Simulation summary

AgMnVO<sub>5</sub> [No. 31] was studied in PBE+U, where its volume per atom equals 14.0 A^3/atom.
FeMnB<sub>2</sub> [No. 119] was studied in MACE-MPA-0 (machine-learned potential), where its compression modulus equals 251 GPa.